Simulation summary

orthorhombic SrGeSe2 (Pmc2_1)
functional: the study of doping limits (r2SCAN+rVV10, against HSE06's band edges)
n-type doping limit below the conduction band minimum: -0.16 eV
p-type doping limit relative to the valence band maximum: -0.10 eV
lower of the two doping limits, each measured into the gap from its band edge: -0.16 eV

monoclinic silver diphosphide (P2_1/c)
functional: the study of doping limits (r2SCAN, against HSE06's band edges)
n-type doping limit below the conduction band minimum: 0.405 eV
p-type doping limit relative to the valence band maximum: -1.12 eV

ottemannite ditin trisulfide
functional: the study of doping limits (r2SCAN+rVV10, against HSE06's band edges)
n-type doping limit below the conduction band minimum: -0.08 eV
p-type doping limit relative to the valence band maximum: -0.04 eV
lower of the two doping limits, each measured into the gap from its band edge: -0.08 eV

Cd3ZnS4 (P-43m)
functional: the study of doping limits (r2SCAN, against HSE06's band edges)
n-type doping limit below the conduction band minimum: -0.714 eV
p-type doping limit relative to the valence band maximum: 0.04 eV